bare Ru(10-10), reaction Hf(NMe2)4 → C8H23HfN4* + H* (by C-H scission; Hf(NMe2)4 = tetrakis(dimethylamido)hafnium) at a full inhibitor layer of (dimethylamino)trimethylsilane (bound by SiMe3(NMe2) → SiC5H14N* + ½ H2; 2.2 per nm²), 0.92 nm² cell / rev-vdW-DF2//r2SCAN+rVV10 (remark: not checked against measurements; its electronic state is in doubt; r2SCAN+rVV10's magnetism here may be an artefact) / transition-state energy (relative to the separated reactants): -0.07 eV / shift of the transition-state energy by the inhibitor (inhibited less uninhibited surface, each at its best site): 3.78 eV / reaction energy (from the separated reactants to the adsorbed products): -0.37 eV
pristine W(110), reaction [C6H5N]H* + SiH3(NiPr2) → [C6H5N]SiH3* + HNiPr2 (SiH3(NiPr2) = (diisopropylamino)silane) at a full inhibitor layer of aniline (bound by aniline → C6H6N* + ½ H2; 2.7 per nm²), 1.48 nm² periodic slab model / optB88-vdW//r2SCAN+rVV10 (remark: not checked against measurements; an unconfirmed saddle; other bonds change too; the true top may be higher) / transition-state energy (relative to the separated reactants): -0.81 eV / activation barrier (from the adsorbed state): 0.72 eV
amorphous HfO<sub>2</sub> film surface with an areal OH density of 6.7/nm², reaction Hf(NMe2)4 → HfC8H24N4(H)* (in which the surface's O-H bond parts, with what it took from the surface in brackets; Hf(NMe2)4 = tetrakis(dimethylamido)hafnium) at a full inhibitor layer of (3-aminopropyl)triethoxysilane (bound by APTES + H* → SiC7H18NO2* + C2H6O; 1.7 per nm²), less one molecule per cell,, 1.19 nm² periodic slab model / optB88-vdW//r2SCAN+rVV10 (remark: not checked against measurements; from a constrained structure, not a true saddle; one patch of a glass that a learned potential made; the reference layer relaxed to a lower form) / transition-state energy (relative to the separated reactants): -1.32 eV / activation barrier (from the adsorbed state): 0.31 eV
native oxide of Co metal (wurtzite CoO(0001) model, 5.7 bridging OH groups per nm²), reaction HfCl4 → HfCl3* + Cl* at a full inhibitor layer of 3-hexyne (bound by hexyne + H* → C6H11*; 2.8 per nm²), 1.40 nm² periodic slab model / r2SCAN+rVV10 (remark: not checked against measurements; the top may be a constrained point on the way into the layer; the top of the way in, as none of the reaction's own was located) / transition-state energy (relative to the separated reactants): 0.18 eV / shift of the transition-state energy by the inhibitor (inhibited less uninhibited surface, each at its best site): 2.95 eV
bare Cu(111), reaction AlH3(NMe3) → AlH2(NMe3)* + H* (AlH3(NMe3) = trihydrido(trimethylamine)aluminium) at a full inhibitor layer of aniline (bound by aniline → C6H6N* + ½ H2; 5.4 per nm²), 1.48 nm² cell / optB88-vdW//r2SCAN+rVV10 (remark: not checked against measurements; a lower path may exist; from a constrained structure, not a true saddle) / transition-state energy (relative to the separated reactants): 3.33 eV / activation barrier (from the adsorbed state): 3.77 eV
amorphous SiO2 with 4.1 OH per nm², reaction [C4H12NSi]* + RuCpEt(CO)2 → [C4H12NSi]Ru(C5H5)Et(CO)* + CO (RuCpEt(CO)2 = dicarbonyl(cyclopentadienyl)(ethyl)ruthenium) at a full inhibitor layer of bis(dimethylamino)dimethylsilane (bound by SiMe2(NMe2)2 + H* → SiC4H12N* + C2H7N; 2.1 per nm²), less one molecule per cell,, 1.45 nm² cell / rev-vdW-DF2//r2SCAN+rVV10 (remark: not checked against measurements; an unconfirmed saddle; one patch of a glass that a learned potential made; the reference layer relaxed to a lower form; the slab has a lower form) / transition-state energy (relative to the separated reactants): 1.91 eV / activation barrier (from the adsorbed state): 2.63 eV
Mo(110), with half a layer of O in threefold hollows (2×1), reaction MoO2Cl2 → MoO2Cl* + Cl* at a full inhibitor layer of butanethiol (bound by BuSH → C4H9S* + ½ H2; 5.0 per nm²), 1.82 nm² cell / r2SCAN+rVV10 (remark: not checked against measurements; from a constrained structure, not a true saddle; the inhibitors move aside, over an unknown barrier; the top may be a constrained point on the way into the layer) / transition-state energy (relative to the separated reactants): 0.21 eV / shift of the transition-state energy by the inhibitor (inhibited less uninhibited surface, each at its best site): 2.33 eV
clean TiN(100), reaction [C6H6O3P]* + Ru(tmm)(CO)3 → [C6H6O3P]Ru(tmm)(CO)2* + CO (Ru(tmm)(CO)3 = tricarbonyl(trimethylenemethane)ruthenium) at a full inhibitor layer of phenylphosphonic acid (bound by PhPO3H2 → PC6H6O3* + ½ H2; 4.5 per nm²), less one molecule per cell,, 1.78 nm² periodic slab model / optB88-vdW//r2SCAN+rVV10 (remark: not checked against measurements; a higher saddle may lie on the way) / transition-state energy (relative to the separated reactants): 2.17 eV / activation barrier (from the adsorbed state): 2.90 eV
amorphous Si<sub>3</sub>N<sub>4</sub> with surface densities of 4.3 NH<sub>2</sub> and 4.3 NH per nm², reaction N-H* + Ni(dmap)2 → N-Ni(dmap)* + Hdmap (Ni(dmap)2 = bis(1-dimethylamino-2-propoxo)nickel), 2.33 nm² periodic slab model / HSE06-D3(BJ)//r2SCAN+rVV10 (remark: r2SCAN+rVV10 missed its lab check on barriers; a structure isn't fully relaxed; its edge-sharing tetrahedra may be unusually reactive; its electronic state is in doubt; one patch of a glass that a learned potential made; the slab has a lower form) / transition-state energy (relative to the separated reactants): -0.25 eV
Si(110) covered by a monolayer of hydrogen (one atom bound to each uppermost Si), reaction Si-H* + RuO4 → Si-(RuO4·H)*, 1.25 nm² periodic slab model / r2SCAN+rVV10 (remark: this method missed its lab check on barriers; a lower path may exist) / transition-state energy (relative to the separated reactants): -0.18 eV